First-principles data

| compound | space group | functional | remark | result |
|---|---|---|---|---|
| pseudowollastonite (CaSiO3) | C2/c, #15 | r2SCAN | - | elastic constant (C11) 137 GPa; elastic constant (C12) 44.7 GPa; elastic constant (C13) 71.1 GPa; elastic constant (C22) 135 GPa; elastic constant (C23) 72.6 GPa; elastic constant (C33) 170 GPa |
| La2Ni2Te | P-6m2, #187 | r²SCAN+rVV10 | - | elastic constant (C11) 99.1 GPa; elastic constant (C12) 61.6 GPa; elastic constant (C13) 53.7 GPa; elastic constant (C33) 128 GPa; elastic constant (C44) 10.4 GPa |
| TiW3N4 | Pm-3m, #221 | r2SCAN | elastically unstable | elastic constant (C11) 662 GPa; elastic constant (C12) 212 GPa; elastic constant (C44) -6.0 GPa |
| Mg2ZnBi2 | Ibam, #72 | r²SCAN+rVV10 | - | elastic constant (C44) 30.3 GPa; elastic constant (C55) 30.2 GPa; elastic constant (C66) 13.4 GPa |
| C16H20N2 | P2_1/c, #14 | r²SCAN+rVV10 | - | elastic constant (C46) -2.3 GPa |
| Pb2CoWO6 | C2/m, #12 | r²SCAN+U | - | elastic constant (C44) 22.8 GPa; elastic constant (C55) 47.8 GPa; elastic constant (C66) 44.1 GPa; elastic constant (C15) -16.6 GPa; elastic constant (C25) 5.9 GPa; elastic constant (C35) 3.3 GPa |
| Cs8In2O7 | P2_1/c, #14 | r²SCAN+rVV10 | - | elastic constant (C46) -2.5 GPa |
| Bi2ZnF12 | P-1, #2 | r²SCAN+rVV10 | - | elastic constant (C45) -3.1 GPa; elastic constant (C46) -1.4 GPa; elastic constant (C56) -4.7 GPa |
| Y4AuTeSe2 | P2/m, #10 | r²SCAN+rVV10 | - | elastic constant (C46) 22.1 GPa |
| Zn3V9O16 | C2, #5 | r²SCAN+U | - | elastic constant (C11) 268 GPa; elastic constant (C12) 153 GPa; elastic constant (C13) 153 GPa; elastic constant (C22) 265 GPa; elastic constant (C23) 153 GPa; elastic constant (C33) 261 GPa |
| CaCu2Sn2 | C2/m, #12 | r2SCAN | - | elastic constant (C44) 46.0 GPa; elastic constant (C55) 27.7 GPa; elastic constant (C66) 20.7 GPa; elastic constant (C15) -2.8 GPa; elastic constant (C25) 10.7 GPa; elastic constant (C35) -19.2 GPa |
| Ag3Zn4Al4 | P-1 | r2SCAN | - | elastic constant (C11) 116 GPa; elastic constant (C12) 83.4 GPa; elastic constant (C13) 83.3 GPa; elastic constant (C22) 125 GPa; elastic constant (C23) 63.0 GPa; elastic constant (C33) 150 GPa |
| Lu3AlO6 | R-3, #148 | r2SCAN | - | elastic constant (C11) 312 GPa; elastic constant (C12) 110 GPa; elastic constant (C13) 130 GPa; elastic constant (C33) 238 GPa; elastic constant (C44) 75.5 GPa; elastic constant (C14) -8.3 GPa |
| C10H30N4NiO6 | P-1, #2 | r²SCAN+rVV10 | - | elastic constant (C44) 6.6 GPa; elastic constant (C55) 3.6 GPa; elastic constant (C66) 5.1 GPa; elastic constant (C14) 1.3 GPa; elastic constant (C15) 1.8 GPa; elastic constant (C16) -2.4 GPa |
| Li2Al2SeS3 | C2, #5 | r2SCAN | - | elastic constant (C11) 84.1 GPa; elastic constant (C12) 37.9 GPa; elastic constant (C13) 25.4 GPa; elastic constant (C22) 67.6 GPa; elastic constant (C23) 31.9 GPa; elastic constant (C33) 81.3 GPa |
| C16H20O | P2_1, #4 | r²SCAN+rVV10 | - | elastic constant (C46) 1.3 GPa |